Simulation summary

compound	system	theory	remark	result
pristine Si(001)(2×1)	band of the Si-Si stretch of SiH2 bonded to two Si (mixed with the motion of the slab's own bonds; the higher in wavenumber of 2 such; one mode per cell) at the reacting site after the step SiH2(g) → SiH2* (at the two atoms of one dimer (bare Si and bare Si)), 2.4 nm² per periodic cell	DFT (PBEsol)	the product may have lower forms	harmonic wavenumber 502 cm-1
the gas-phase dissociative ionization e⁻ + TaO2Cl → TaO2⁺ + Cl + 2 e⁻	-	PBE0-D3(BJ)//ωB97X-D3(BJ)	not checked against measurements	thermochemical threshold energy at 0 K 13.23 eV
a free-standing (110) film of 6 cation layers cut from tetragonal (P42/nmc) HfO2	indexed on a 3.6 × 3.6 × 5.2 Å cell, with 1 × (3 O replaced by 2 N) on each face per 26 Å² cell	LDA on r²SCAN+rVV10 geometries	not checked against measurements; it may have no barrier to the lower form; only metastable	surface energy (mean of both faces, relative to the crystal and free NH3 and H2O at 0 K) 5.1 J/m²; energy relative to the bulk monoclinic (P21/c) phase and free NH3 and H2O at 0 K 1500.7 meV per cation; magnitude of the difference between its faces' vacuum levels 0.00 eV
dried amorphous SiO2, with strained, exposed Si and 1.4 free OH per nm²	reaction [C2H6N]* + MoO2Cl2 → Cl* + [C2H6N]MoO2Cl at a full inhibitor layer of (dimethylamino)trimethylsilane (bound by SiMe3(NMe2) → SiC3H9* + C2H6N*; 0.7 per nm²), 1.45 nm² cell, gas at 10 Pa	transition-state theory on r²SCAN+rVV10	not checked against measurements; one patch of a glass that a learned potential made; the slab has a lower form; with estimated vibrations	log10 of the prefactor of the reaction from the adsorbed state in s⁻¹ (400 °C) 12.4; log10 of the rate constant of the reaction from the adsorbed state in s⁻¹ (400 °C) -2.7
5-layer stack of WS2 in AbA CaC AcA CaC AcA stacking	bottom-up stacking notation, uppercase anions	HSE06 on r²SCAN+rVV10 geometries	not checked against measurements	mean electrostatic potential at layer 2's atoms minus layer 1's (from the bottom) 54.6 mV; mean electrostatic potential at layer 3's atoms minus layer 2's (from the bottom) 0.0 mV; mean electrostatic potential at layer 4's atoms minus layer 3's (from the bottom) -0.2 mV; mean electrostatic potential at layer 5's atoms minus layer 4's (from the bottom) -6.2 mV
Ni(tmeda)Cl2* + AlI3* → Ni(tmeda)Cl* + AlClI3* on the Al/Ni-terminated NiAl(110) surface	tmeda: tetramethylethylenediamine	rev-vdW-DF2	this method missed its lab check; the saddle is mainly another motion than the bond's breaking; further bonds break past the saddle; the top lies below the separated reactants or products	activation barrier from the separately adsorbed reactants -0.07 eV
reaction Ru(acac)2(CO)2* → Ru(acac)(CO)2* + acac* on Ru(0001) precovered with 1.3 acac per nm²	1.59 nm² cell, acac: acetylacetonate	optB88-vdW//rev-vdW-DF2	the same calculation in rev-vdW-DF2 missed its lab check on clean surfaces' barriers; the barrier may be too high, as the path starts above the reactants' lowest state; any barrier to entering the layer is left out; the saddle is mainly another motion than the bond's breaking	energy of the transition state relative to the gas-phase reactant -1.86 eV
amorphous InGaZnO4 of low density (5.24 g/cm³)	H atom (neighbours Ga at 1.60 Å (which has 3 O), Zn at 1.93 Å (3 O); nearest O at 2.69 and 2.72 Å) at an O vacancy holding two H (charge +1; as two H on metals; the missing O was bonded to 2 Ga and 2 Zn; nearest metals Ga at 1.8 Å, Zn at 2.1 Å, Ga at 2.7 Å, Zn at 3.0 Å and Zn at 3.6 Å)	HSE06 on r²SCAN geometries	a learned potential made the glass; the structure isn't a minimum in HSE06; this form is never the stable one in HSE06	net s spin on the atom (in its PAW sphere) 0.001 electrons
amorphous InGaZnO_x (In/Ga/Zn molar ratio 3/1/1)	O atom (neighbours Ga at 1.87 Å (which has 4 O), In at 2.20 Å (5 O), In at 2.26 Å (3 O), In at 2.43 Å (6 O); 3.08 Å from the defect) at an O vacancy (charge 0; the missing O was bonded to 2 In and 1 Zn; nearest metals In at 1.3 Å, In at 2.2 Å, Zn at 2.8 Å, Ga at 3.2 Å and In at 3.5 Å)	r2SCAN meta-GGA	such values missed their lab check; a learned potential made the glass; includes a lasting rearrangement of the glass	quadrupole coupling C_Q of ¹⁷O -2.24 MHz; field-gradient asymmetry η 0.75
dissociative electron capture by gaseous MoCl5(NH2) to form the MoCl5⁻ anion and neutral NH2	-	r²SCAN-D4//ωB97X-D3(BJ)	not checked against measurements	thermochemical threshold energy at 0 K -2.33 eV
amorphous In-Ga-Zn oxide (In:Ga:Zn = 1:1:2)	O atom (bonded to 2 In and 2 Zn; 3.68 Å from the defect) at an O vacancy holding two H (charge +2; as one H on metal and a hydroxyl; the missing O was bonded to 3 In and 1 Zn; nearest metals Zn at 1.9 Å, In at 2.0 Å, In at 2.3 Å, In at 2.9 Å and Zn at 3.7 Å)	r2SCAN meta-GGA	not checked against measurements; a learned potential made the glass; without the cell's charged background, about 0.2 eV higher per unit of positive charge; with the core hole its sign may differ	initial-state O 1s binding-energy shift (relative to its element's mean in the defect-free film) -0.08 eV; initial-state O 1s binding-energy shift (relative to the same atom without the defect) 0.28 eV
the aqueous reaction H2O2 + Si(SiH3)3(OSiH3) → H2O + Si(SiH3)2(OSiH3)2	undissociated molecules at 1 mol/L in pure water, no explicit solvent	LC-ωPBE-D3(BJ)/SMD//B3LYP-D4	checked against only a few measurements	Gibbs energy of reaction at 25 °C -505.7 kJ/mol